According to rVV10, CdSnO3 [C2/m] has a G_VRH of 16.59 GPa, a VRH Young's modulus of 46.91 GPa, a VRH Poisson's ratio of 0.414, a longitudinal wave velocity of the polycrystalline aggregate of 4.155 km/s and a transverse sound velocity vt of the polycrystalline aggregate of 1.591 km/s. In the lab, CdSnO3 (perovskite structure, Pnma) shows a longitudinal speed of sound of 6.33 km/s (polycrystal) and a transverse speed of sound of 3.38 km/s (polycrystal). At the PET-OMAD-S (machine-learned potential) level, AlIrOsTi [F-43m] shows a G_VRH of 127.4 GPa, a VRH Young's modulus of 323.3 GPa, an elastic stiffness constant C11 of 386.5 GPa, an elastic stiffness constant C12 of 155.6 GPa, an elastic stiffness constant C44 of 136.1 GPa and a VRH Poisson's ratio of 0.268.